Within PBEsol + Kubo-Greenwood, randomly placed Rh atoms on Si sites in orthorhombic RhSi (space group Pnma) (c = 12.0/100 per lattice site, or 24% relative to Si sites only, static ions, directional average) (remark: may be somewhat high, as the method gives the perfect crystal a resistivity too; the host has few or slow carriers, so it may be off severalfold; the lattice partly rebuilt itself on relaxing; a cell changed shape, which a film might not allow; not fully relaxed) is found to have a residual resistivity ρ$_{0}$ of 178 μΩ-cm and a residual electrical resistivity normalized by defect concentration of 15 μΩ cm per % of sites.
Within r²SCAN + Kubo-Greenwood on PBEsol geometries, randomly placed Ti atoms on Ta sites in cubic Ta (space group Im$\bar{3}$m) (concentration of 12.0 per 100 host sites, no thermal vibrations, isotropic average) (remark: spin-orbit coupling, which is left out, would probably raise it) is found to have a residual resistivity ρ$_{0}$ of 8.2 μΩ-cm and a residual electrical resistivity normalized by defect concentration of 0.68 μΩ cm per % of sites.
Within LDA + Kubo-Greenwood on PBEsol geometries, W$_{36}$Si$_{24}$C$_{40}$ (amorphous) (simulated melt quench, clamped nuclei) (remark: the same calculation in r2SCAN missed its lab check on glasses; glasses richer in Si come out far too low; some light atoms bonded to each other; a learned potential made the glass) is found to have a residual resistivity of 246 μΩ-cm.
Within PBEsol + Kubo-Greenwood, randomly placed Br atoms on Al sites in Al (space group Fm-3m) (2.9 per 100 lattice sites, atoms at rest, averaged over directions) (remark: many defects may have changed form on relaxing) is found to have a residual resistivity ρ$_{0}$ of 10.6 μΩ-cm and a residual electrical resistivity normalized by defect concentration of 3.7 μΩ cm per % of sites.
Within r²SCAN + Kubo-Greenwood on PBEsol geometries, randomly placed Mg atoms on Rh sites in cubic Rh (space group Fm$\bar{3}$m) (concentration of 2.9 per 100 host sites, no thermal vibrations, isotropic average) is found to have a residual resistivity ρ$_{0}$ of 9.2 μΩ-cm and a residual electrical resistivity normalized by defect concentration of 3.2 μΩ cm per % of sites.
Randomly placed Ru atoms on Ta sites in trigonal Ta$_{2}$N (space group P$\bar{3}$m1) (c = 3.0/100 per lattice site, or 5% relative to Ta sites only, static ions, directional average) was studied in LDA + Kubo-Greenwood on PBEsol geometries, where its residual resistivity ρ$_{0}$ equals 56.7 μΩ-cm and its residual electrical resistivity normalized by defect concentration equals 19 μΩ cm per % of sites.
Within r²SCAN + Kubo-Greenwood on PBEsol geometries, randomly placed Al atoms on Si sites in cubic NiSi$_{2}$ (space group Fm$\bar{3}$m) (c = 2.9/100 per lattice site, or 4% relative to Si sites only, static ions, directional average) (remark: the extrapolation to zero broadening is over 20% unsure; may be somewhat high, as the method gives the perfect crystal a resistivity too) is found to have a residual resistivity ρ$_{0}$ of 5.6 μΩ-cm and a residual electrical resistivity normalized by defect concentration of 1.9 μΩ cm per % of sites.
Within PBEsol + Kubo-Greenwood, randomly placed interstitial N atoms in cubic AlIr (space group Pm$\bar{3}$m) (11.8 per 100 lattice sites, initial site selected by a machine-learning potential, static lattice, directionally averaged) (remark: not checked against measurements; spin-orbit coupling, which is left out, would probably raise it; the interstitials may not be on their most stable site; another site could change it twofold or more; many interstitials left their starting site) is found to have a residual resistivity ρ$_{0}$ of 194 μΩ-cm and a residual electrical resistivity normalized by defect concentration of 16 μΩ cm per % of sites.
Within r²SCAN + Kubo-Greenwood on PBEsol geometries, randomly placed Rh atoms on Cu sites in tetragonal Al$_{2}$Cu (space group I4/mcm) (c = 2.9/100 per lattice site, or 9% relative to Cu sites only, static ions, directional average) is found to have a residual resistivity ρ$_{0}$ of 9.1 μΩ-cm and a residual electrical resistivity normalized by defect concentration of 3.2 μΩ cm per % of sites.
Randomly placed Si atoms on Zr sites in cubic ZrN (space group Fm$\bar{3}$m) (c = 5.8/100 per lattice site, or 12% relative to Zr sites only, static ions, directional average) was studied in LDA + Kubo-Greenwood on PBEsol geometries, where its residual resistivity ρ$_{0}$ equals 67.2 μΩ-cm and its residual electrical resistivity normalized by defect concentration equals 12 μΩ cm per % of sites.
Within LDA + Kubo-Greenwood on PBEsol geometries, randomly placed Zr atoms on Cu sites in cubic Cu (space group Fm$\bar{3}$m) (concentration of 2.9 per 100 host sites, no thermal vibrations, isotropic average) is found to have a residual resistivity ρ$_{0}$ of 30.0 μΩ-cm and a residual electrical resistivity normalized by defect concentration of 10 μΩ cm per % of sites.
Within r²SCAN + Kubo-Greenwood on PBEsol geometries, randomly placed Cu atoms on W sites in W (space group Im-3m) (12.0 per 100 lattice sites, atoms at rest, averaged over directions) (remark: spin-orbit coupling, which is left out, would probably raise it) is found to have a residual resistivity ρ$_{0}$ of 69.7 μΩ-cm and a residual electrical resistivity normalized by defect concentration of 5.8 μΩ cm per % of sites.
Randomly placed Nb atoms on Ni sites in orthorhombic NiSi (space group Pnma) (c = 3.1/100 per lattice site, or 6% relative to Ni sites only, static ions, directional average) was studied in LDA + Kubo-Greenwood on PBEsol geometries, where its residual resistivity ρ$_{0}$ equals 94.4 μΩ-cm and its residual electrical resistivity normalized by defect concentration equals 30 μΩ cm per % of sites.
Antisite disorder in cubic LaAl$_{2}$ (space group Fd$\bar{3}$m) (chemical long-range order 0.76 on a scale from 0 for random to 1 for ordered, stationary atoms, mean over directions) was studied in r²SCAN + Kubo-Greenwood on PBEsol geometries (remark: not checked against measurements; from only two cells; the lattice partly rebuilt itself on relaxing), where its residual resistivity ρ$_{0}$ equals 146 μΩ-cm.
Antisite disorder in cubic CoSi$_{2}$ (space group Fm$\bar{3}$m) (S = 0.50 on a scale from 0 (random) to 1 (ordered), ferromagnetic start, static atoms, directional average, majority and minority spin currents in parallel) was studied in PBEsol + Kubo-Greenwood (remark: not checked against measurements; spin mixing could raise it; the lattice partly rebuilt itself on relaxing; a cell changed shape, which a film might not allow; not fully relaxed), where its residual resistivity ρ$_{0}$ equals 190 μΩ-cm.
Within LDA + Kubo-Greenwood on PBEsol geometries, VSi$_{2}$ (amorphous) (MQ model, ferromagnetic initialisation, without lattice vibrations, both spin channels conducting in parallel) (remark: the same calculation in PBEsol missed its lab check on glasses; spin mixing could raise it; such Si-rich glasses come out far too low; not fully relaxed; a learned potential made the glass) is found to have a residual resistivity of 198 μΩ-cm.
Within PBEsol + Kubo-Greenwood, randomly placed Cu atoms on Mo sites in Mo (space group Im-3m) (12.0 per 100 lattice sites, atoms at rest, averaged over directions) is found to have a residual resistivity ρ$_{0}$ of 56.1 μΩ-cm and a residual electrical resistivity normalized by defect concentration of 4.7 μΩ cm per % of sites.
Zr$_{3}$Al (amorphous) (simulated melt quench, clamped nuclei) was studied in LDA + Kubo-Greenwood on PBEsol geometries (remark: the same calculation in r2SCAN missed its lab check on glasses; a learned potential made the glass), where its residual resistivity equals 143 μΩ-cm.
Randomly placed Cu atoms on Ir sites in cubic Ir (space group Fm$\bar{3}$m) (concentration of 5.8 per 100 host sites, no thermal vibrations, isotropic average) was studied in LDA + Kubo-Greenwood on PBEsol geometries, where its residual resistivity ρ$_{0}$ equals 20.5 μΩ-cm and its residual electrical resistivity normalized by defect concentration equals 3.6 μΩ cm per % of sites.
Within r²SCAN + Kubo-Greenwood on PBEsol geometries, Ti$_{72}$C$_{18}$N$_{10}$ (amorphous) (simulated melt quench, clamped nuclei) (remark: this method missed its lab check on glasses; a learned potential made the glass) is found to have a residual resistivity of 214 μΩ-cm.
Within r²SCAN + Kubo-Greenwood on PBEsol geometries, randomly placed Ni atoms on Ti sites in orthorhombic TiSi$_{2}$ (space group Fddd) (c = 2.9/100 per lattice site, or 9% relative to Ti sites only, static ions, directional average) is found to have a residual resistivity ρ$_{0}$ of 111 μΩ-cm and a residual electrical resistivity normalized by defect concentration of 39 μΩ cm per % of sites.
Within LDA + Kubo-Greenwood on PBEsol geometries, Ru$_{65}$Zr$_{35}$ (amorphous) (simulated melt quench, clamped nuclei) (remark: the same calculation in r2SCAN missed its lab check on glasses; a learned potential made the glass) is found to have a residual resistivity of 126 μΩ-cm.
Within LDA + Kubo-Greenwood on PBEsol geometries, amorphous Ru60Mo15N25 (melt-quenched, atoms at rest) (remark: the same calculation in r2SCAN missed its lab check on glasses; a learned potential made the glass) is found to have a residual resistivity of 131 μΩ-cm.
Ti$_{72}$N$_{18}$O$_{10}$ (amorphous) (simulated melt quench, clamped nuclei) was studied in r²SCAN + Kubo-Greenwood on PBEsol geometries (remark: this method missed its lab check on glasses; a learned potential made the glass), where its residual resistivity equals 215 μΩ-cm.